First-principles data

r2SCAN+U run on rhombohedral Hg2NiTeO6 [R-3] finished: MFP above which phonons contribute half of κL at room temperature from the Boltzmann transport equation with r²SCAN+U = 41.6 nm, Γ_4ph/Γ_total of heat-carrying phonons at room temperature (r2SCAN+U, BTE) = 19.9 %
r2SCAN+U run on namansilite (NaMnSi2O6) finished: MFP above which phonons contribute half of κL at room temperature from the Boltzmann transport equation with r²SCAN+U = 38.3 nm, Γ_4ph/Γ_total of heat-carrying phonons at room temperature (r2SCAN+U, BTE) = 9.7 %
r2SCAN+U run on orthorhombic SrMnO2I [Cmcm] finished: MFP above which phonons contribute half of κL at room temperature from the Boltzmann transport equation with r²SCAN+U = 11.9 nm, Γ_4ph/Γ_total of heat-carrying phonons at room temperature (r2SCAN+U, BTE) = 10.1 %
r2SCAN+U run on quadruple perovskite YCu3Mn4O12 finished: MFP above which phonons contribute half of κL at room temperature from the Boltzmann transport equation with r²SCAN+U = 51.8 nm, Γ_4ph/Γ_total of heat-carrying phonons at room temperature (r2SCAN+U, BTE) = 3.4 %